DFT results

## hydroxylated monoclinic ZrO₂(1̄11) surface (4.5 bridging OH/nm²), S atom (bonded to H and C, and to Zr of the surface) of intact adsorbed PhSH, coverage 0.75 per nm²
r2SCAN ΔSCF on r2SCAN+rVV10 geometries results
remark: not checked against measurements; at best metastable, as a reacted form is lower
core-level S 2p3/2 binding-energy shift (relative to S bonded to H and C in gaseous PhSH): -0.57 eV
initial-state part of the S 2p3/2 shift (relative to S bonded to H and C in gaseous PhSH): 0.73 eV
final-state (screening) part of the S 2p3/2 shift (relative to S bonded to H and C in gaseous PhSH): -1.30 eV